Calculated properties

When neutral Ga on the P site (Ga_P) (site 2 of 6) in InGa4AlP6 (P1) (24-site supercell) is calculated with DFT-PBE, the total magnetic moment per cell is 0.000 Bohr magnetons and the maximum local spin moment is 0.000 Bohr magnetons.

We ran r²SCAN+rVV10 on Hf replacing La (Hf_La) in LaLuF6 (P2/m) (substituted fraction x = 1/4) (remark: doubtful: it includes the strain energy of another functional's geometry) and found that its ΔE_sub is 3.5 eV.

We ran DFT (LDA) on a free-standing 2D crystal of zirconium molybdate (P-3m1) (1-layer-thick film) and found that its calculated direct gap Eg,dir is 3.340 eV.

When a neutral Sn-on-Zr antisite in ZrSnTe (P4/nmm) (24-atom cell, from the pure elements) is calculated with RPBE (remark: doubtful: it includes the strain energy of another functional's geometry), the formation energy is 2.6 eV.

When In replacing Si (In_Si) (next to 4 Si) in SnCSi6 (P-42m) (8.33% In doping) is calculated with DFT-PBE, the calculated E_LUMO − E_HOMO is 0.000 eV.

When a neutral In vacancy (next to 3 As and 3 P) in In3P2As (P-3m1) (24-atom cell, from the pure elements) is calculated with LAK (remark: doubtful: it includes the strain energy of another functional's geometry), the formation energy is 2.1 eV.

When hcp platinum(10-10) surface (12.0 Å slab) is calculated with DFT-PBE, the mean density of states in a window of roughly ±0.4 eV centred on EF is 1.272 states/eV per atom.

When Fe3Co2(001) surface (I4/mmm) (7.0 Å slab) is calculated with PET-OMat-S (machine-learned potential), the specific surface energy is 2.7 J/m^2.

When Mn substituting for Cr in BaCr2As2 (I4/mmm) (1 in 10) is calculated with SevenNet-0 (machine-learned potential) (remark: not the ground state), the ΔE_sub is -0.2 eV.

When Hf substituting for Sc in ScTaO4 (Pnc2) (1 in 4) is calculated with DFT-PBEsol (remark: doubtful), the ΔE_sub is 1.2 eV.

When baddeleyite-type TaNO(010) surface (5.1 Å slab) is calculated with WC, the calculated bandgap energy is 0.8 eV. Measurements on bulk TaNO (P21/c) find a band gap of 2.5 eV.

When the (001) face of galena (lead(II) sulfide) (6.0 Å slab) is calculated with PET-MAD-S 1.6 (machine-learned potential), the specific surface energy is 0.1 J/m^2.

We ran PBE+D3(BJ)+U on the (111) surface of Cu2O (Pn-3m) (9.7 Å film) (remark: doubtful: it includes the strain energy of another functional's geometry) and found that its specific surface energy is 1.1 J/m^2.

When a free-standing 2D crystal of cadmium chloride (R-3m) (4-layer stack) is calculated with HSE06@PBE, the ionization potential (IP) is 8.9 eV.

We ran DFT-r2SCAN on CoFe(100) surface (Cmmm) (7.1 Å slab) and found that its mean density of states in a window of roughly ±0.2 eV centred on EF is 0.572 states/eV per atom, its spin polarisation of the electronic states near the Fermi level is -40.80 % and its maximum local spin moment is 3.180 Bohr magnetons.

When InAlN2(100) surface (Pna21) (14.3 Å slab) is calculated with HSE06@PBE, the calculated bandgap energy is 2.1 eV. Experiment gives Al0.5In0.5N (alloy, wurtzite, P63mc) an optical gap of 2.56 eV (film, sputtered on sapphire, degenerate n-type 10^20-10^21 cm-3, Burstein-Moss shifted).